Simulation summary

NbMoGe2Si2 [Amm2] by GGA-PBEsol => Debye temperature Θ_D from the average sound velocity 596.3 K
LaAgPt₂Al₂ intermetallic [#66] by GGA-PBEsol => Debye temperature Θ_D from the average sound velocity 300.6 K
monoclinic AlNbO₄ by GGA-PBEsol => Debye temperature Θ_D from the average sound velocity 623.2 K
nickel copper arsenide (NiCuAs₂) [#164] by HSE => Debye temperature Θ_D from the average sound velocity 253.5 K
TiIr₂Cu intermetallic [#123] by GGA-PBEsol => Debye temperature Θ_D from the average sound velocity 390.9 K
SrTlClBr2 [P21/m] by PET-OMAD-S (machine-learned potential) => Debye temperature Θ_D from the average sound velocity 119.2 K
lithium barium copper arsenide (LiBa₂CuAs₂) [#187] by GGA-PBEsol => Debye temperature Θ_D from the average sound velocity 276.9 K
MgCu₂SiS₂Se₂ [#5] by GGA-PBEsol => Debye temperature Θ_D from the average sound velocity 312.5 K
gold bismuth telluride (AuBiTe₂) [#166] by GGA-PBEsol => Debye temperature Θ_D from the average sound velocity 147.8 K
Zr₂Zn₃Ga intermetallic [#25] by HSE => Debye temperature Θ_D from the average sound velocity 439.2 K
HfCoZn intermetallic [#63] by GGA-PBEsol => Debye temperature Θ_D from the average sound velocity 351.4 K
titanium indium nitride (TiIn₃N₄) [#6] by GGA-PBEsol => Debye temperature Θ_D from the average sound velocity 348.8 K
scandium sulfide (ScS) [#187] by GGA-PBEsol => Debye temperature Θ_D from the average sound velocity 545.2 K
BaSeI [#71] by GGA-PBEsol => Debye temperature Θ_D from the average sound velocity 118.5 K
ZrInGa₂ intermetallic [#119] by GGA-PBEsol => Debye temperature Θ_D from the average sound velocity 370.5 K
Ba4Pt [P2/m] by GGA-PBEsol => Debye temperature Θ_D from the average sound velocity 99.45 K
ZrAuZn₂ intermetallic [#225] by GGA-PBEsol => Debye temperature Θ_D from the average sound velocity 261.5 K
SrBeSbH [P3m1] by SOGGA11 => Debye temperature Θ_D from the average sound velocity 335.5 K
In₃SiCN₃ [#6] by PET-OMat-S (machine-learned potential) => Debye temperature Θ_D from the average sound velocity 462.1 K
CuNb2S6 [P-1] by MACE-MPA-0 (machine-learned potential) => Debye temperature Θ_D from the average sound velocity 239.9 K
BaLaIn₂ intermetallic [#123] by HSE => Debye temperature Θ_D from the average sound velocity 177.3 K
Ti₂WIn intermetallic [#123] by GGA-PBEsol => Debye temperature Θ_D from the average sound velocity 351.7 K
Nb2CSi [Pmn21] by GGA-PBEsol => Debye temperature Θ_D from the average sound velocity 525.9 K
Ba2AlBiO6 [Fm-3m] by r²SCAN => Debye temperature Θ_D from the average sound velocity 490.5 K
Ca₄SiGeO₈ [#22] by MACE-MPA-0 (machine-learned potential) => Debye temperature Θ_D from the average sound velocity 510.6 K
Ti₂MoGa intermetallic [#123] by r²SCAN => Debye temperature Θ_D from the average sound velocity 395.4 K
HgSc2Se2Te2 [C2] by GGA-PBEsol => Debye temperature Θ_D from the average sound velocity 123.3 K
lithium magnesium zinc arsenide (Li₂MgZnAs₂) [#115], SL with (m, n) = (1, 1) by GGA-PBEsol => Debye temperature Θ_D from the average sound velocity 401.3 K
CGe₉Si₂ [#156] by GGA-PBEsol => Debye temperature Θ_D from the average sound velocity 388.3 K
BaPtZnIn intermetallic [#160] by GGA-PBEsol => Debye temperature Θ_D from the average sound velocity 168.3 K
magnesium zinc telluride (Mg₃Zn₄Te₇) [#160] by GGA-PBEsol => Debye temperature Θ_D from the average sound velocity 198.9 K
BeGePAs [#9] by HSEsol+SOC => Debye temperature Θ_D from the average sound velocity 491.3 K